First-principles data

- monoclinic Y2BaF8 [C2/m, no. 12]: DFT-r2SCAN electronic permittivity by r2SCAN 2.45
- Y3CuGeSe7 [P63]: DFT-r2SCAN electronic permittivity by r2SCAN 8.40
- triclinic Ge8Se7S [P-1, no. 2]: DFT-r2SCAN electronic permittivity by r2SCAN 12.39
- dolomite-type MgSnB2O6: DFT-r2SCAN electronic permittivity by r2SCAN 3.17
- La(HCO2)3 [R3m]: DFT-r2SCAN electronic permittivity by r2SCAN 2.91
- chalcopyrite SnZnP2 [I-42d, no. 122]: DFT-r2SCAN electronic permittivity by r2SCAN 10.53; vs measured: electronic permittivity 8.08 (chalcopyrite, 300 K)
- monoclinic Sc2GeTe4 [C2/m, no. 12]: DFT-r2SCAN electronic permittivity by r2SCAN 13.59
- cubic TaHoSr2O6 [Fm-3m, no. 225]: DFT-r2SCAN electronic permittivity by r2SCAN 4.04